Formula	System	Theory	Remark	Result
clean Mo(110)	MoF6 adsorbed on a full inhibitor layer of butanal (bound by butanal → C4H7O* + ½ H2; 5.9 per nm²), less one molecule per cell,, 1.54 nm² supercell	r2SCAN+rVV10	not checked against measurements; it binds more strongly between the inhibitors; the adsorbed precursor is ionized, so this holds only at about one per cell	molecular adsorption energy (negative if bound) -1.72 eV
methylated amorphous SiO2 (a model of SiOCH), with 2.8 Si-CH3 and 1.4 OH per nm², carrying the product of O-H* + Ru(EtCp)(NC4H4) → O-Ru(EtCp)* + pyrrole	reaction Ru(EtCp)* + H2 → RuH* + EtCpH, in-plane cell area 1.45 nm², pressure of the gas 10 Pa	transition-state theory on optB88-vdW//r2SCAN+rVV10	not checked against measurements; from a constrained structure, not a true saddle; one patch of a glass that a learned potential made; the reference surface relaxed to a lower form; the slab may have a lower form; with estimated vibrations	log10 of the reaction probability per collision (250 °C) -30.1
clean (100)-oriented TiN surface	reaction Ru(EtCp)2 → C14H17Ru* + H* (by C-H scission, on the surface's metal atoms; Ru(EtCp)2 = bis(ethylcyclopentadienyl)ruthenium) at a full inhibitor layer of (dimethylamino)dimethyl(octyl)silane (bound by SiMe2(nOct)(NMe2) → SiC12H28N* + ½ H2; 1.1 per nm²), less one molecule per cell,, 1.78 nm² supercell	rev-vdW-DF2//r2SCAN+rVV10	not checked against measurements	reaction energy (from the separated reactants to the adsorbed products) -0.22 eV
clean Cu(111)	dicarbonyl(cyclopentadienyl)cobalt adsorbed on a full inhibitor layer of butanethiol (bound by BuSH → C4H9S* + ½ H2; 6.1 per nm²), 1.48 nm² supercell	r2SCAN+rVV10	not checked against measurements	molecular adsorption energy (negative if bound) -0.37 eV